Computed values

With r2SCAN, from the Fermi surface, we obtain for Ta5Mo3 (No. 229) a direction-averaged plasma frequency of 7.32 eV.
With DFT-r2SCAN, we obtain for the (100) surface of CaSeO3 (P21/c) a surface energy per unit area of 0.26 J/m^2.